compound & method & interfacial work of separation [J m⁻²] & shortest distance across the interface [Å] & contact potential difference [eV] \\
\hline
hexagonal Mg (0001) covered by orthorhombic NbB (010) & r2SCAN+rVV10 & 2.72 & 2.80 & 0.251 \\